Within r2SCAN with semicore states, a Ga atom (bonded to 6 O at 1.92 to 2.09 Å) in glassy InGaZnO$_{4}$ (sample 4, generated by quenching, no defect introduced) (remark: such values missed their lab check; a learned potential made the glass) is found to have a gallium-71 quadrupolar coupling C_Q of 14.2 MHz.